Simulation summary

Crystal  Symmetry  Theory  Result
KAs4O6Br  P6/mmm  r2SCAN+rVV10  magnitude of CQ(As) 189 MHz; highest ν_NQR(As) 94.6 MHz; EFG tensor eigenvalue Vzz for O 9.96 ×10²¹ V/m²; asymmetry parameter η of the O EFG tensor 0.87; magnitude of CQ(O) 6.17 MHz; highest ν_NQR(O) 1.67 MHz
AsBa  C2/m  r2SCAN+rVV10  magnitude of CQ(As) 218 MHz; highest ν_NQR(As) 109 MHz
Br₆Ge₂Zn  C2/c  r2SCAN+rVV10  magnitude of CQ(Ge) 24.8 MHz; highest ν_NQR(Ge) 4.12 MHz
CsO₁₂Te₂V₃  P6₃  r²SCAN  magnitude of CQ(V) 6.96 MHz; highest ν_NQR(V) 1.44 MHz
AlPd₁₄V  P4/mmm  r²SCAN  magnitude of CQ(Al) 1.35 MHz; highest ν_NQR(Al) 0.405 MHz
LiNbO₁₂Te₃  P2  r²SCAN  magnitude of CQ(Nb) 12.7 MHz; highest ν_NQR(Nb) 2.01 MHz
B₁₄CrMg  Imma  r²SCAN  magnitude of CQ(Cr) 20.0 MHz; highest ν_NQR(Cr) 10.1 MHz
KN₂O₆Rb  C2/c  r²SCAN  magnitude of CQ(K) 0.723 MHz; highest ν_NQR(K) 0.415 MHz; EFG tensor eigenvalue Vzz for N -0.119 ×10²¹ V/m²; asymmetry parameter η of the N EFG tensor 0.51; magnitude of CQ(N) 0.059 MHz; highest ν_NQR(N) 0.052 MHz